First-principles data

Crystal & Space group & Case & Functional & Theoretical E$_{gap}$ [eV] \\
\hline
rhombohedral Sc$_4$IrCoNi$_2$ & R-3m & - & HSE06 & 0.00 \\
orthorhombic CaMg$_5$Ga$_2$ & Immm & - & r²SCAN+SOC & 0.00 \\
TaWMo$_2$ & - & thin (010)-oriented layer, thickness ≈ 9 Å, indices referred to the ordered cell, Nb substituted for the outermost Mo & HISS+SOC & 0.00 \\
Cs2CaZn2SeS3 & Cm & - & HSE06 & 3.44 \\